bare θ-TaN(0001), ending in Ta, surface Ta atom (bonded to 3 N, and to Cl and Mo of the adsorbate; level with the adsorbate-free surface's top heavy atom) beside reacted MoCl5 (split into Cl2Mo (on Ta) and 3 × Cl (on Ta)), coverage 1.12 per nm²
functional: r2SCAN on r2SCAN+rVV10 geometries
remark: the surface is metastable, as it has a lower form; other products may be lower
Bader charge of Ta (ground state): 1.00 e
Bader charge of Ta (with the core hole, counting its charge): 0.33 e